| Crystal | Case | Functional | Remark | Quadrupole coupling C_Q of ¹⁷O [MHz] |
|---|---|---|---|---|
| InGaZnO$_{4}$ (amorphous, quench rate = 3 K/ps) | O atom (bonded to 2 Ga and 1 Zn; 3.70 Å from the defect) at interstitial H (charge +1; as a hydroxyl; nearest metals Ga at 2.4 Å, In at 2.6 Å, Zn at 2.7 Å, Zn at 2.7 Å and Ga at 2.9 Å) | LAK on r2SCAN geometries | such values missed their lab check; a learned potential made the glass | 5.48 |